Computed values

| Compound | Space group | System | Theory | Remark | Energy difference ΔE with respect to the R3m arrangement having 33% dissimilar-atom pairs [meV per atom] |
|---|---|---|---|---|---|
| BiSbSe3 | R3m, rhombohedral | R3m ordering, 50% unlike pairs | LDA | doubtful: it includes the strain energy of another functional's geometry | -2.489 |
| NaScSTe | P2/m, monoclinic | Pm ordering, 67% unlike pairs | PET-OMAD-S (machine-learned potential) | - | 191.9 |
| Al2SeS | R3m, rhombohedral | R3m ordering, 0% unlike pairs | r2SCAN+D3(BJ) | doubtful: it includes the strain energy of another functional's geometry | -0.142 |